We ran ωB97M-V/SMD//B3LYP-D4 with no outer waters on [Cu(C2H5O7P2)(OH)(H2O)2]²⁻ in aqueous solution (square pyramidal, doublet, ligand bound by 2 phosphoryl O, protonated at alcohol O and phosphoryl O; ligand, in any protonation state: 1-hydroxyethane-1,1-diphosphonate) and found that its lowest Wiberg bond order from Cu to the ligand's phosphoryl O is 0.19, its highest Wiberg bond order from Cu to the ligand's phosphoryl O is 0.21, its copper–hydroxo Wiberg bond order (WBO) is 0.32, its minimum copper–water Wiberg bond index is 0.06 and its largest Cu–O(water) Wiberg bond index is 0.14.